Simulation summary

compound, functional, stretched Si-H bond length in the TS geometry (bond breaking) [Å], "ν‡ (magnitude of the imaginary frequency, fixed slab) [cm^-1]", net adsorbate charge at the transition state from Bader analysis [e], zero-point energy correction to the forward activation energy [eV]
the reaction SiHBr* → SiBr* + H* on Si-terminated C49-TiSi2(021) (axes a < c < b), rev-vdW-DF2, 2.16, 660, -0.54, -0.08